First-principles data

- unsupported 8-cation-layer ZrO₂ (110) slab cleaved from the cubic Fm-3m phase, 36 Å² surface cell, 3 H₂O added to each of the top and bottom faces: LDA on r2SCAN+rVV10 geometries (remark: not checked against measurements; the film left that phase as it relaxed, and what it became depends on the search; some molecules are loosely bound and turn easily; sensitive to the arrangement of H) absolute value of the vacuum-level discontinuity across the film 1.23 eV
- free-standing (110) slab of tetragonal (P42/nmc) HfO₂ with 6 cation layers, indices for (a, b, c) = (3.6, 3.6, 5.2) Å, 2 NH₃(ads) per 26 Å² on each side: r2SCAN+rVV10 (remark: not checked against measurements; it may have no barrier to the lower form; sensitive to the arrangement of H; only metastable) absolute value of the vacuum-level discontinuity across the film 0.02 eV